Calculated properties

1. 5-atom Mg cluster on the bare TiC(100) surface, prior to any reaction with the substrate: RPBE (remark: the same calculation in r2SCAN+rVV10 missed its lab check; a larger cell may hold a lower, longer shape) flat-lying to heaped or upright conversion energy 0.12 eV
2. Mg_2 on single-layer MoTe₂, prior to any reaction with the substrate: HSE06+D3(BJ)//r2SCAN+rVV10 (remark: the same calculation in r2SCAN+rVV10 missed its lab check) flat-lying to heaped or upright conversion energy 0.35 eV